Calculated properties

Task: estimate the HSE06 ΔSCF on r2SCAN+rVV10 geometries result for a surface Zr atom (bonded to 6 O, and to N of the adsorbate; 1.0 Å below the adsorbate-free surface's top heavy atom) beside the adsorbed product of the step O-H* + Ta(NtBu)(NEt2)3 → O-Ta(NtBu)(NEt2)2* + HNEt2 on monoclinic ZrO2(001) hydroxylated to 7.5 bridged OH groups/nm² (areal coverage of 0.93 per square nanometer) (remark: its lab check passed, but had no case like this; the product may have lower forms; less sure for a transition metal in a compound).
Answer: ΔBE(Zr 3d5/2) vs. the substrate peak -0.12 eV

Q: What does r2SCAN+rVV10 give for the band of the Hf-Cl stretch of Cl bonded to Hf (one mode per cell) at the reacting site before the step (O)2HfCl2* + H2O → (O)2HfCl(OH)* + HCl (earlier: HfCl4 binds at O-H and loses Cl as HCl, then the grafted group loses Cl as HCl to another O-H) on amorphous SiO2 with 4.1 OH/nm² (in-plane cell area of 1.5 nm²) (remark: not checked against measurements; one small patch, and a learned potential made the glass; less sure, as it couples to atoms that were held)?
A: The out-of-plane IR intensity per cell is 43 km/mol.

Task: estimate the ωB97X-D3(BJ) result for the reactant complex of the gas-phase abstraction Si(CH3)3(N(CH3)2) + O → Si(CH3)3(N(CH2)(CH3)) + OH (triplet).
Answer: C-H internuclear distance for the bond broken in going from reactants to products 1.10 Å, C–H Mayer BO (bond cleaved in the reaction) 0.95, r(O–H) for the bond made in the reaction 2.78 Å and MBO(O–H) for the bond formed during the reaction 0.00

Q: What does r2SCAN give for Be substituting for Ga at the Ga-core 60° perfect dislocation in cubic gallium(III) arsenide in F-43m (Burgers vector 1/2⟨110⟩, line along ⟨110⟩, glide plane (111), core structure: glide set, with a 5/7 ring and a single period, one defect per 16.0 Å of line) (remark: this method missed its lab check in Si; includes the potential of a charged line, which depends on the cell)?
A: The defect–dislocation interaction energy, attraction counted as positive, Fermi energy 0.16 eV above the valence band edge is 0.27 eV and the defect–dislocation interaction energy, attraction counted as positive, Fermi energy 0.72 eV above the valence band edge is 0.27 eV.

Q: What does ωB97X-D3(BJ) give for the gas-phase protolysis YCp3 + CH3OH → Y(CH3O)Cp2 + CpH?
A: The new Y–O bond length in the first product is 2.03 Å, the Mayer bond order of the new Y-O bond in the first product is 0.87, the Y Hirshfeld charge (first product) is 0.65 e, the new H–C bond length in the second product is 1.11 Å and the MBO(H–C) for the new bond in the second product is 0.92.

Q: What does transition-state theory on r2SCAN+rVV10 give for the etch step (*Ge)(*Si)GeCl2 + HCl(g) → (*Ge)GeCl3 + *SiH (HCl breaking the Ge-Si back bond; once the site has reacted with 1 HCl) on Si0.5Ge0.5(100)-2×1 with one Cl saturating the dangling bond of each dimer atom (Ge with initial-state bonds to Cl at 2.17 and 2.18 Å, to Si at 2.41 Å and to Ge at 2.45 Å, 2.41 Å bond cleaving, in a 1.22 nm² cell) (remark: this method missed its lab check on barriers; a lower path may exist; includes the strain of a crowded layer; one random arrangement of the alloy)?
A: The log10 of the reaction rate per free site in s⁻¹ from the gas phase at 1 Torr and 25 °C is -22.8, the log10 of the reaction rate per free site in s⁻¹ from the gas phase at 1 Torr and 250 °C is -11.9, the log10 of the reaction rate per free site in s⁻¹ from the gas phase at 1 Torr and 600 °C is -6.0, the common logarithm of the rate coefficient in s⁻¹ for crossing the barrier from the adsorbed state at 25 °C is -16.8 and the common logarithm of the rate coefficient in s⁻¹ for crossing the barrier from the adsorbed state at 250 °C is -4.8.

Task: estimate the r2SCAN result for La impurity at the Σ9 (221)[1-10] symmetric tilt grain boundary in body-centered cubic Mo (ground-state solute position, one solute per 0.89 nm² of boundary).
Answer: solute-to-nearest-Mo distance for the La solute 2.91 Å, Bader charge of the La solute 0.97 e and Voronoi volume of the La solute 21.2 Å^3

Task: estimate the r2SCAN on HSE06 geometries result for Ge on Y's site in cubic Y2O3 in Ia-3 (charge 0, spin 1/2, on the Y site with 6 O at a mean 2.28 Å, about C3 symmetry, nucleus: O with 3 Y at 2.17 to 2.23 Å, 2.62 Å from the atom with the most spin, mean of 3 alike) (remark: this charge is never the stable one).
Answer: ¹⁷O quadrupole coupling constant -1.98 MHz and Voronoi atomic spin population ρ 0.067 electrons

Q: What does HISS give for carbon substituting for oxygen together with added hydrogen near the amorphous Al2O3/amorphous In3GaZn2O8 interface (within non-crystalline Al2O3, 0.3 Å from interface no. 1) (remark: one site in one model; shallow levels aren't counted; the passivant doesn't stay bonded at the defect; includes a wider rearrangement of the stack)?
A: The stable charge state at the VBM of amorphous In3GaZn2O8 is 7 e and the equilibrium charge state at E_F = E_C in a-In3GaZn2O8 is 5 e.

Task: estimate the r2SCAN with HSE06 band edges result for Re on Zn's site in MgZnO2 in Pmc21 (an ordered alloy, in the growth that favours it most, with chemical potentials relative to the elements of 0 eV for Re and -0.82 eV for Zn) (remark: the host itself is unstable; the chemical potentials are unsure; an unsure finite-size correction; not checked against measurements).
Answer: formation energy (charge +4, Fermi level at VBM) -4.20 eV, formation energy (charge +3, Fermi level at VBM) -4.12 eV and midgap formation energy 1.68 eV

Task: estimate the r2SCAN result for Ga on Si's site at the Frank partial of vacancy type in Si in Fd-3m (Burgers vector 1/3⟨111⟩, line along ⟨110⟩, fault plane (111), core structure: 5/7 ring, with every atom fourfold, one defect per 15.4 Å of line).
Answer: d_NN(Ga) at the dislocation core, q = -1 2.42 Å, q_Löwdin(Ga) at the dislocation core, defect charge q = -1 -0.22 e, distance r from the core center, most stable site, charge state -1 3.7 Å and ΔV/V (Voronoi) of its most favorable site in the clean core (q = -1) 9.8 %

Task: estimate the harmonic transition-state theory on rev-vdW-DF2 result for SiIOCH3* → SiOCH3* + I* on Si-terminated HfSi(210) (b < c < a) (remark: this method missed its lab check on barriers).
Answer: base-10 logarithm of the forward reaction rate constant in s⁻¹ at 200 °C 11.6, base-10 logarithm of the forward reaction rate constant in s⁻¹ at 300 °C 11.8, base-10 logarithm of the forward reaction rate constant in s⁻¹ at 400 °C 12.0 and log10 of the reverse rate coefficient in s⁻¹ per surface site at 300 °C, for unit coverages of the reacting species 11.7

Q: What does LAK on r2SCAN geometries give for an O atom (bonded to 4 In; to 3 In without the defect; 3.95 Å from the defect) at interstitial H (charge -1; as a hydroxyl; nearest metals In at 2.5 Å, In at 2.6 Å, In at 2.6 Å, In at 2.7 Å and In at 3.0 Å) in amorphous-phase In2O3 (remark: such values missed their lab check; a learned potential made the glass; it may ionize in a larger cell; metals trap two of the electrons, and in HSE06 such forms are almost never as stable as charge +1; includes a lasting rearrangement of the glass)?
A: The C_Q(¹⁷O) is -3.14 MHz.

Q: What does rev-vdW-DF2 give for an ordered monolayer of the phosphonic acid C12H27O3P (R-PO(OH)2 → RPO3H* + ½ H2, R = dodecyl) on unmodified aluminum (111) (4.15 molecules/nm², 2 per cell) (remark: this kind of calculation missed its lab check)?
A: The film thickness from the topmost atom of the uncoated substrate to the topmost atom of the monolayer, ignoring hydrogen is 14.9 Å.

Task: estimate the TASK on r2SCAN geometries result for the F-43m GaAs host with thallium incorporated at 1.56% of the gallium lattice positions (3.4×10²⁰ cm⁻³) (neutral dopants in a periodic supercell, undoped r2SCAN lattice parameters, without SOC) (remark: not checked against measurements).
Answer: L-valley offset from the conduction band edge in the undoped material 0.338 eV and L-valley energy relative to the conduction band edge (doped minus undoped) -0.003 eV

Task: estimate the CCSD(T)//ωB97X-D3(BJ) result for gaseous Ni(CO)3(OH2) (name: aquatricarbonylnickel) (remark: not checked against measurements).
Answer: EA_vert 0.27 eV, adiabatic electron affinity (anion is a weakly bound complex of fragments) 1.09 eV and vertical electron detachment energy of the weakly bound anionic fragment complex 1.44 eV